Simulation summary

Neutral arsenic on the palladium site in Sc5Pd2As [Fmmm] (32-atom supercell, referenced to the pure elements) was studied in HSE (remark: doubtful: it includes the strain energy of another functional's geometry), where its formation energy equals -0.6 eV.

A neutral zinc monovacancy in MgAg5Zn2 [I4/mcm] (32-atom supercell, referenced to the pure elements) was studied in r²SCAN (remark: doubtful), where its formation energy equals 0.4 eV.